{"formula": "WTiN2", "sg": "No. 187", "case": "(11-20) facet, 7.1 Å film", "xc": "DFT (PBEsol)", "mean distance to the nearest neighbour [Å]": 2.066, "distance between the film's outermost nuclei [Å]": 5.575, "shortest distance between two atoms [Å]": 1.983}
{"formula": "AlMnVB2", "sg": "No. 38", "case": "(010) facet, 7.3 Å film", "xc": "DFT (PBEsol)", "remark": "doubtful", "mean distance to the nearest neighbour [Å]": 1.993, "distance between the film's outermost nuclei [Å]": 5.922, "shortest distance between two atoms [Å]": 1.715}
{"formula": "PbSiC2", "sg": "R3m", "case": "(11-20) surface, 8.5 Å film", "xc": "DFT (PBEsol)", "mean distance to the nearest neighbour [Å]": 1.947, "distance between the film's outermost nuclei [Å]": 8.018, "shortest distance between two atoms [Å]": 1.788}
{"formula": "rutile HfO2", "sg": "P42/mnm", "case": "(001) surface, 9.6 Å film", "xc": "DFT (PBEsol)", "mean distance to the nearest neighbour [Å]": 1.973, "distance between the film's outermost nuclei [Å]": 8.107, "shortest distance between two atoms [Å]": 1.929}
{"formula": "InBP2", "sg": "No. 160", "case": "(11-20) facet, 5.5 Å film", "xc": "DFT (PBE)", "mean distance to the nearest neighbour [Å]": 2.088, "distance between the film's outermost nuclei [Å]": 4.371, "shortest distance between two atoms [Å]": 1.911}
{"formula": "MoWTaP3", "sg": "No. 38", "case": "(010) facet, 8.1 Å film", "xc": "DFT (PBEsol)", "mean distance to the nearest neighbour [Å]": 2.427, "distance between the film's outermost nuclei [Å]": 6.856, "shortest distance between two atoms [Å]": 2.366}
{"formula": "δ′-niobium nitride", "sg": "No. 194", "case": "(10-10) facet, 5.2 Å film", "xc": "DFT (PBE)", "mean distance to the nearest neighbour [Å]": 2.130, "distance between the film's outermost nuclei [Å]": 3.795, "shortest distance between two atoms [Å]": 2.114}
{"formula": "HfPtSi", "sg": "Pnma", "case": "(001) surface, 7.5 Å film", "xc": "DFT (PBEsol)", "mean distance to the nearest neighbour [Å]": 2.541, "distance between the film's outermost nuclei [Å]": 6.085, "shortest distance between two atoms [Å]": 2.430}
{"formula": "eta2-CuAl", "sg": "No. 12", "case": "(010) facet, 4.0 Å film", "xc": "DFT-LDA", "mean distance to the nearest neighbour [Å]": 2.454, "distance between the film's outermost nuclei [Å]": 2.221, "shortest distance between two atoms [Å]": 2.413}
{"formula": "InSc2YN4", "sg": "No. 139", "case": "(100) facet, 11.6 Å film", "xc": "r2SCAN meta-GGA", "mean distance to the nearest neighbour [Å]": 2.261, "distance between the film's outermost nuclei [Å]": 9.493, "shortest distance between two atoms [Å]": 2.188}
{"formula": "As3P", "sg": "No. 166", "case": "(10-11) facet, 10.8 Å film", "xc": "DFT (PBEsol)", "mean distance to the nearest neighbour [Å]": 2.402, "distance between the film's outermost nuclei [Å]": 7.901, "shortest distance between two atoms [Å]": 2.372}
{"formula": "ordered GeS0.4Te0.6", "sg": "No. 8", "case": "(010) facet, 4.0 Å film", "xc": "DFT (PBEsol)", "mean distance to the nearest neighbour [Å]": 2.531, "distance between the film's outermost nuclei [Å]": 2.134, "shortest distance between two atoms [Å]": 2.401}
{"formula": "wurtzite indium nitride", "case": "(10-10) facet, 6.1 Å film", "xc": "r2SCAN meta-GGA", "mean distance to the nearest neighbour [Å]": 2.072, "distance between the film's outermost nuclei [Å]": 4.122, "shortest distance between two atoms [Å]": 2.049}
{"formula": "BaTl2", "sg": "P63/mmc", "case": "(11-20) surface, 10.5 Å film", "xc": "DFT (PBEsol)", "mean distance to the nearest neighbour [Å]": 3.269, "distance between the film's outermost nuclei [Å]": 8.354, "shortest distance between two atoms [Å]": 3.130}
{"formula": "ordered W0.5Mo0.5C", "sg": "No. 164", "case": "(10-10) facet, 5.1 Å film", "xc": "DFT (PBE)", "mean distance to the nearest neighbour [Å]": 2.110, "distance between the film's outermost nuclei [Å]": 3.769, "shortest distance between two atoms [Å]": 2.099}
{"formula": "FeCo", "sg": "No. 187", "case": "(11-20) facet, 7.4 Å film", "xc": "DFT (PBE)", "remark": "doubtful", "mean distance to the nearest neighbour [Å]": 2.340, "distance between the film's outermost nuclei [Å]": 5.964, "shortest distance between two atoms [Å]": 2.310}
{"formula": "quartz-type germanium dioxide", "case": "(0001) facet, 9.6 Å film", "xc": "DFT (PBE)", "mean distance to the nearest neighbour [Å]": 1.757, "distance between the film's outermost nuclei [Å]": 7.152, "shortest distance between two atoms [Å]": 1.748}
{"formula": "SnHfO4", "sg": "No. 65", "case": "(100) facet, 10.3 Å film", "xc": "DFT (PBE)", "mean distance to the nearest neighbour [Å]": 2.033, "distance between the film's outermost nuclei [Å]": 9.380, "shortest distance between two atoms [Å]": 1.969}
{"formula": "NiCoB", "sg": "No. 46", "case": "(010) facet, 7.4 Å film", "xc": "DFT (PBEsol)", "mean distance to the nearest neighbour [Å]": 1.993, "distance between the film's outermost nuclei [Å]": 6.397, "shortest distance between two atoms [Å]": 1.914}
{"formula": "ordered Hf0.75Ti0.25O2", "sg": "No. 71", "case": "(001) facet, 10.1 Å film", "xc": "DFT (PBEsol)", "mean distance to the nearest neighbour [Å]": 1.971, "distance between the film's outermost nuclei [Å]": 9.264, "shortest distance between two atoms [Å]": 1.787}
{"formula": "ordered Hf0.5Ti0.5O2", "sg": "No. 51", "case": "(100) facet, 5.9 Å film", "xc": "DFT (PBE)", "mean distance to the nearest neighbour [Å]": 1.919, "distance between the film's outermost nuclei [Å]": 4.804, "shortest distance between two atoms [Å]": 1.766}
{"formula": "gamma-titanium aluminide", "case": "(101) facet, 11.5 Å film", "xc": "r2SCAN meta-GGA", "mean distance to the nearest neighbour [Å]": 2.779, "distance between the film's outermost nuclei [Å]": 9.340, "shortest distance between two atoms [Å]": 2.749}
{"formula": "ordered Hf0.5Zr0.5N", "sg": "No. 187", "case": "(11-20) facet, 6.3 Å film", "xc": "DFT (PBEsol)", "mean distance to the nearest neighbour [Å]": 2.126, "distance between the film's outermost nuclei [Å]": 4.697, "shortest distance between two atoms [Å]": 2.061}
{"formula": "GaPN2O", "sg": "Cm", "case": "(010) surface, 17.6 Å film", "xc": "DFT (PBEsol)", "mean distance to the nearest neighbour [Å]": 1.645, "distance between the film's outermost nuclei [Å]": 17.91, "shortest distance between two atoms [Å]": 1.530}